LAK on r2SCAN geometries predicts that an O atom (bonded to 1 In and 2 Ga; 3.15 Å from the defect) at an O vacancy holding two H (charge +2; as one H on metal and a hydroxyl; the missing O was bonded to 1 In, 1 Ga and 1 Zn; nearest metals Ga at 1.8 Å, In at 2.1 Å, Zn at 2.6 Å, Ga at 3.1 Å and Zn at 3.8 Å) in amorphous InGaZnO4 of low density (4.75 g/cm³) (remark: such values missed their lab check; a learned potential made the glass) has a ¹⁷O quadrupolar coupling constant C_Q of 3.32 MHz.

r2SCAN gives an O atom (bonded to 1 Ga and 3 Zn; 3.04 Å from the defect) at an O vacancy holding one H (charge +1; as H on metal; the missing O was bonded to 2 Ga and 2 Zn; nearest metals Ga at 1.9 Å, Zn at 2.1 Å, Zn at 2.5 Å, Ga at 3.0 Å and Zn at 3.1 Å) in amorphous oxide with a metal composition of In:Ga:Zn = 1:3:6 (remark: such values missed their lab check; a learned potential made the glass) a ¹⁷O quadrupolar coupling constant C_Q of -2.99 MHz and an EFG asymmetry parameter η of 0.85.